Calculated properties

[GGA-PBEsol] TiSnPb2O6 in P4/mmm, at 6 GPa: cell length a = 3.967 Å, length of lattice vector c = 7.886 Å, density ρ = 9.058 g/cc, mean NN distance = 2.110 Å, shortest O–X distance (X in the first shell) = 1.900 Å, maximum first-shell bond length around oxygen = 2.043 Å